{"formula": "polar orthorhombic (Pca21) Hf0.5Zr0.5O2 with Ca on 6.25% of the cation sites and compensating vacancies on 3.12% of the O sites", "case": "(111) film at -2% biaxial strain, one quasi-random Hf15Zr15Ca2O62 cell", "xc": "PBEsol", "remark": "not checked against measurements", "mean static permittivity (at fixed strain)": 23.9, "static permittivity normal to the film (at fixed strain)": 25.8, "mean optical permittivity": 5.18, "static permittivity along the long axis a (at fixed strain)": 20.4, "static permittivity along b (at fixed strain)": 23.6, "static permittivity along the polar axis c (at fixed strain)": 27.6}
{"formula": "H₂O + Ti(NH₂)₃(NHTi(NH₂)₃) → Ti(NH₂)₄ + Ti(OH)(NH₂)₃ (in water)", "case": "in pure water, 1 M undissociated molecules, continuum solvation only", "xc": "DLPNO-CCSD(T)/CBS//B3LYP-D4 plus ωB97M-V/SMD solvation", "remark": "checked against only a few measurements", "Gibbs energy of reaction at 25 °C [kJ/mol]": -78.3}
{"formula": "fully strained Si₀.₅Ge₀.₅(001)-(2×1) on the Si lattice, H-covered, in-plane strain −2.0%", "case": "reaction GeH4(g) + H* → GeH3* + H2(g) (exchange with a surface group; the molecule's Ge atom gives one of its own H atoms to the leaving group, and takes the surface's) at a surface Si atom, slab model with a 2.36 nm² lateral cell", "xc": "r2SCAN+rVV10", "remark": "not checked against measurements; a lower path may exist; one random arrangement of the alloy", "activation barrier (from the adsorbed state) [eV]": 2.08, "transition-state energy (relative to the separated reactants) [eV]": 1.88, "reverse barrier (from the adsorbed products) [eV]": 2.21, "overall barrier (largest rise from any state to a later one, desorption included) [eV]": 2.08}
{"formula": "interstitial O in amorphous In-Ga-Zn oxide (In:Ga:Zn = 2:1:2)", "case": "at a site where it rests at charge 0 as a peroxide ion, with O bonded to Ga at 2.12 Å, In at 2.23 Å, and O bonded to Ga at 1.94 Å, Zn at 1.97 Å, Fermi level at the conduction band minimum, against ½O2", "xc": "HISS", "remark": "a learned potential made the glass; not checked against measurements, and a related check on crystals missed; one site in one model", "formation energy (charge 0) [eV]": 1.06, "formation energy (charge -2) [eV]": -1.08}
{"formula": "bare Cu(111)", "case": "reaction CoCp2 → C10H9Co* + H* (by C-H scission; CoCp2 = bis(cyclopentadienyl)cobalt) at a full inhibitor layer of aniline (bound by aniline → C6H6N* + ½ H2; 5.4 per nm²), 1.48 nm² cell", "xc": "rev-vdW-DF2//r2SCAN+rVV10", "remark": "not checked against measurements; a structure isn't fully relaxed; a surface atom is drawn up, over an unknown barrier; from a constrained structure, not a true saddle", "transition-state energy (relative to the separated reactants) [eV]": 2.22, "activation barrier (from the adsorbed state) [eV]": 2.83, "shift of the transition-state energy by the inhibitor (inhibited less uninhibited surface, each at its best site) [eV]": 2.22}
{"formula": "pristine Ru(0001)", "case": "reaction Si(nBu)(OH)3 → C4H11O3Si* + H* (by C-H scission; Si(nBu)(OH)3 = butyltrihydroxysilane), 1.01 nm² of surface per supercell", "xc": "RPBE//r2SCAN+rVV10", "remark": "not checked against measurements", "reaction energy (from the separated reactants to the adsorbed products, with the surface annealed) [eV]": 0.33}
{"formula": "porous methylated silica glass (SiCOH) containing two CH3 groups per three Si (modeled by Si₂₇C₁₈O₄₅H₅₄)", "case": "reaction Si-CH3 + H2O → Si-OH + CH4 of one molecule with one Si-CH3 bond, min. found across such bonds", "xc": "r2SCAN on r2SCAN+rVV10 geometries", "remark": "barely checked against measurements; the glass is a bond-switching model; probably about 0.2 eV too low, to judge by coupled cluster on molecules; includes a lasting rearrangement of the glass", "transition-state energy (relative to the free gas and the empty glass) [eV]": 1.70}
{"formula": "Si(SiH₃)⁺ formation from gas-phase Si(SiH₃)Cl (e⁻ + Si(SiH₃)Cl → Si(SiH₃)⁺ + Cl + 2e⁻)", "xc": "ωB97M-V//ωB97X-D3(BJ)", "remark": "not checked against measurements", "thermochemical threshold energy at 0 K [eV]": 11.89}
{"formula": "Si dangling bond (backed by two N and one O) with added H near the interface of SiO2 on Si3N4", "case": "a-Si₃N₄ side of interface 2, d = 0.7 Å", "xc": "HISS", "remark": "one site in one model; its depth differs with its charge; a lower structure may be missing; not checked against measurements", "binding energy (positive if bound) relative to a free H atom (Fermi level at the VBM of amorphous Si3N4) [eV]": 1.71}
{"formula": "amorphous indium gallium zinc oxide with an atomic ratio of In:Ga:Zn = 10:1:1", "case": "O atom (bonded to 3 In and 1 Ga; 3.24 Å from the defect) at interstitial H (charge -1; as H on metal; nearest metals In at 2.0 Å, In at 2.0 Å, In at 2.5 Å, In at 3.0 Å and Zn at 3.1 Å)", "xc": "r²SCAN", "remark": "not checked against measurements; a learned potential made the glass; usually not the lowest form at this charge; without the cell's charged background, about 0.2 eV higher per unit of positive charge; with the core hole its sign may differ", "initial-state O 1s binding-energy shift (relative to its element's mean in the defect-free film) [eV]": -0.26, "initial-state O 1s binding-energy shift (relative to the same atom without the defect) [eV]": -0.05}
{"formula": "decomposition of surface-bound SiClF₃ to SiClF₂* and F* on Ru/Si-terminated CsCl-type RuSi (110)", "xc": "RPBE//rev-vdW-DF2", "remark": "not checked against measurements", "reaction energy (each species adsorbed separately) [eV]": -0.22}
{"formula": "CH₂NC dissociation into CH₂ and CN on the Si-terminated (011) surface of IrSi (lattice axes b < a < c)", "xc": "RPBE//rev-vdW-DF2", "activation barrier from the adsorbed reactant [eV]": 1.47}
{"formula": "2H-WS₂ (space group P63/mmc) with P replacing 2.08% of the S atoms (7.7×10²⁰ cm⁻³)", "case": "periodically doped bulk layered solid, neutral dopants, cell held at the pristine r2SCAN+rVV10 size and shape, no spin-orbit interaction", "xc": "HSE06 on r2SCAN+rVV10 geometries", "remark": "this method missed its lab check", "optical effective mass (undoped host with as many holes in rigid bands) [m_e]": 0.740, "unscreened plasma energy (undoped host with as many holes in rigid bands) [eV]": 1.19}
{"formula": "non-crystalline SiO₂", "case": "one Kr atom, one amorphous cell, at its Si7O7 ring bottleneck, nearest atom 2.19 Å from the center in the gas-free matrix, minimum penetrant–matrix distance Kr–O 2.63 Å", "xc": "transition-state theory on r2SCAN+rVV10", "remark": "not checked against measurements; a learned potential made the glass; may hold only below about 10^5 Pa; uncertain by an order of magnitude or more", "log10 of the permeability in mol/(m s Pa) (that cell's, dilute gas, 25 °C)": -43.5}
{"formula": "organosilicate glass (SiCOH) with 25% of its bridges as Si-CH₂-Si (Si₃₂C₁₆O₄₈H₃₂ model)", "case": "reaction Si-O + HBr → Si-Br + H-O of one molecule with one Si-O bond, one bond selected for low ETS, r = 1.64 Å, θ(Si–O–Si) = 135°, nearest neighbors of attacked Si: 3 O and 1 C, of leaving O: 2 Si", "xc": "rev-vdW-DF2 on r2SCAN+rVV10 geometries", "remark": "not checked against measurements; the glass is a bond-switching model", "energy of the molecule beside the bond before it reacts (relative to the free gas and the empty glass) [eV]": -0.06}
{"formula": "L12 TiPd₃", "case": "DFT-r2SCAN optimised crystal structure", "xc": "PBEsol", "product ρλ of resistivity and mean free path (constant mean free path) [×10⁻¹⁶ Ω m²]": 32.7}
{"formula": "gas-phase reaction Hf(CH3O)(MeCp)2(CH3) + HOSiH2OSiH2OH → Hf(OSiH2OSiH2OH)(CH3O)(MeCp)2 + CH4", "case": "second reactant: a molecular model of a pair of neighbouring silanols; surface modeled: silica", "xc": "ωB97X-D3(BJ)", "Hf-C distance (reacting bond in the first reactant) [Å]": 2.27, "Hf-C Mayer bond order (reacting bond in the first reactant)": 1.07, "Hirshfeld charge on the Hf in the first reactant [e]": 0.56, "H-O distance (reacting bond in the second reactant) [Å]": 0.97, "H-O Mayer bond order (reacting bond in the second reactant)": 0.93}
{"formula": "gas-phase reaction Ru(CO)4(PMe3) → Ru(CO)3(PMe3) + CO", "xc": "a collision-limit estimate on ωB97M-V//PBE0-D3(BJ)", "remark": "not checked against measurements", "log10 of an upper bound on the high-pressure rate constant in s⁻¹ (200 °C)": 3.4, "log10 of an upper bound on the high-pressure rate constant in s⁻¹ (300 °C)": 6.1, "log10 of an upper bound on the high-pressure rate constant in s⁻¹ (400 °C)": 8.0}
{"formula": "O in-diffusion at Si-terminated C54 TiSi₂(111)", "case": "axes a < b < c, the most weakly bound atom of an adsorbed layer of 4.4 O atoms/nm² (3 per cell), with the others left on the surface, from its most stable site on the surface to that up to 2.15 Å deep", "xc": "rev-vdW-DF2 + harmonic transition-state theory", "remark": "not checked against measurements; the clean surface is partly reconstructed", "log10 of the rate constant in s⁻¹ (200 °C)": -2.5, "log10 of the rate constant in s⁻¹ (300 °C)": 0.2, "log10 of the rate constant in s⁻¹ (400 °C)": 2.1}
{"formula": "gas-phase reaction B(NEtMe)3 + H2O → B(NEtMe)2(OH) + HNEtMe", "xc": "PBE0-D3(BJ)", "remark": "not checked against measurements; the barrier from the reactants' complex may be much higher", "activation enthalpy at 298 K (one step, from separated reactants) [kJ/mol]": 96.6, "activation entropy at 298 K and 1 bar (one step, from separated reactants) [J/(mol K)]": -148}
{"formula": "a-Si₃N₄ with 4.3 NH₂/nm² and 4.3 NH/nm²", "case": "reaction NH2* + HexSH → C6H13S* + NH3 (HexSH = hexanethiol), 1.16 nm² of surface per supercell", "xc": "ωB97M-V//r2SCAN+rVV10", "remark": "not checked against measurements; its edge-sharing tetrahedra may be unusually reactive; one patch of a glass that a learned potential made; the slab has a lower form", "reaction energy (from the separated reactants to the separated products) [eV]": -0.42}
{"formula": "interfacial Si dangling bond (C₃ back-bonds) at nitrided SiO₂ on polar 4H-SiC", "case": "0.7 Å into the 4H-SiC from interface 1, the Si face, (0001), of 4H-SiC against nitrided SiO2, total charge +1, reaction: Si-H + H on an anion → bare Si + H2", "xc": "HISS + transition-state theory with a kT/h prefactor", "remark": "one path at one site in one model; the same calculation in HSE06 missed its lab check", "log10 of the zero-point-corrected forward rate per second (at 125 °C)": -1.4, "log10 of the zero-point-corrected forward rate per second (at 400 °C)": 4.7}
{"formula": "a free-standing (111) film of 2 cation layers cut from non-polar orthorhombic (Pbcn) ZrO2", "case": "indexed on a 5.0 × 5.6 × 5.2 Å cell, bare", "xc": "HSE06 on r2SCAN+rVV10 geometries", "remark": "not checked against measurements; the Pbcn crystal isn't quite a minimum; it may have no barrier to the lower form; only metastable", "surface energy (mean of both faces) [J/m2]": 1.2, "energy relative to the bulk monoclinic (P21/c) phase [meV per cation]": 1007.8, "magnitude of the difference between its faces' vacuum levels [eV]": 0.00}
{"formula": "wurtzite GaN co-doped with Mg (8.33% of cation sites) and Zr (8.33% of cation sites)", "case": "(0001)-oriented film at -2% biaxial strain, single Ga₄₀Mg₄Zr₄N₄₈ special quasirandom structure, monodomain", "xc": "LDA", "remark": "not checked against measurements", "piezoelectric constant e33 [C/m²]": 0.99, "piezoelectric constant e31 [C/m²]": -0.69, "piezoelectric constant e15 [C/m²]": -0.45, "piezoelectric constant e31,f of a clamped film [C/m²]": -1.02}
{"formula": "monoclinic hafnium(IV) oxide", "case": "Pb-for-Hf substitution, ground-state configuration in each charge state", "xc": "DD-r2SCAN", "remark": "not checked against measurements", "lowest principal value of the elastic dipole (positive if it expands the crystal) (charge -2, Fermi level at the valence band top) [eV]": 16.8, "middle principal value of the elastic dipole (positive if it expands the crystal) (charge -2, Fermi level at the valence band top) [eV]": 22.0, "highest principal value of the elastic dipole (positive if it expands the crystal) (charge -2, Fermi level at the valence band top) [eV]": 30.6}
{"formula": "intermediate of the gas-phase reaction Hf(CH3O)3Cp + Si(NH2)4 → Hf(CH3O)3(NH2) + Si(NH2)3(cyclo[CHCHCHCHCH])", "case": "singlet, with both the old and the new bonds; second reactant: a molecular model of an amino group; surface modeled: silicon nitride", "xc": "ωB97X-D3(BJ)", "entropy at 298 K and 1 bar relative to the separated reactants [J/(mol K)]": -210.2, "Hf-N distance (additional bond between the two reactants) [Å]": 2.33, "Hf-N Mayer bond order (additional bond between the two reactants)": 0.46, "total Hirshfeld charge on the first reactant's atoms [e]": -0.01}
{"formula": "Sc-substituted wurtzite GaN (33.3% cation-site substitution)", "case": "(0001) film, biaxial strain ε = +2%, one quasi-random cation arrangement in a Ga₃₂Sc₁₆N₄₈ cell", "xc": "PBEsol", "remark": "not checked against measurements", "static permittivity perpendicular to c (at fixed strain)": 11.76, "static permittivity along c (at fixed strain)": 15.72}
{"formula": "amorphous indium gallium zinc oxide with an atomic ratio of In:Ga:Zn = 3:1:2", "case": "O atom (bonded to 2 In and 2 Zn; 3.90 Å from the defect) at an O vacancy (charge 0; the missing O was bonded to 1 In and 3 Zn; nearest metals In at 1.7 Å, Zn at 2.0 Å, Zn at 2.3 Å, Zn at 2.5 Å and Zn at 3.4 Å)", "xc": "HSE06 on r2SCAN geometries", "remark": "such values missed their lab check; a learned potential made the glass; it may ionize in a larger cell", "quadrupole coupling C_Q of ¹⁷O [MHz]": 3.26}
{"formula": "monoclinic gallium sesquioxide", "case": "migration of the Ca interstitial, path: the lowest for long-range travel along one line, charge +2", "xc": "r²SCAN", "remark": "a rival form or path lies close; not checked against measurements", "lowest principal value of the saddle's elastic dipole less the ground state's orientation average (positive if it expands the crystal) [eV]": -8.4, "middle principal value of the saddle's elastic dipole less the ground state's orientation average (positive if it expands the crystal) [eV]": 3.5, "highest principal value of the saddle's elastic dipole less the ground state's orientation average (positive if it expands the crystal) [eV]": 15.2}
{"formula": "SiCl2F2 adsorbed on Si-terminated PtSi(011) (axes b < a < c)", "xc": "rev-vdW-DF2", "remark": "this method missed its lab check", "adsorption energy (negative if bound) [eV]": -0.33, "formation energy (against HF(g), SiH4(g), HCl(g) and H2(g)) [eV]": -4.46}
{"formula": "O vacancy near the interface of monoclinic HfO₂(001) on amorphous SiO₂", "case": "0.2 Å into the monoclinic HfO2 from interface 1, total charge 0, reaction: the O vacancy + H2 → 2 H on its cations", "xc": "HSE06", "remark": "one path at one site in one model; not checked against measurements", "energy of the initial state relative to the neutral site alone and H2 in the gas [eV]": 0.02, "energy of the transition state relative to the neutral site alone and H2 in the gas [eV]": 0.84, "energy of the final state relative to the neutral site alone and H2 in the gas [eV]": -0.86}
{"formula": "abstraction reaction Zn(CH₃)₂ + OH → Zn(CH₂)(CH₃) + H₂O in the gas phase", "xc": "transition-state theory with Eckart tunneling on CCSD(T)//ωB97X-D3(BJ)", "remark": "this method's rates of abstraction were about tenfold off measurements; overstated, as the saddle lies below the reactants; its basis overbinds saddles with such heavy atoms, so the barrier is probably too low", "log10 of the rate constant in cm³ molecule⁻¹ s⁻¹ (100 °C, high-pressure limit)": -9.5, "log10 of the rate constant in cm³ molecule⁻¹ s⁻¹ (200 °C, high-pressure limit)": -9.8, "log10 of the rate constant in cm³ molecule⁻¹ s⁻¹ (300 °C, high-pressure limit)": -10.1, "log10 of the rate constant in cm³ molecule⁻¹ s⁻¹ (400 °C, high-pressure limit)": -10.2}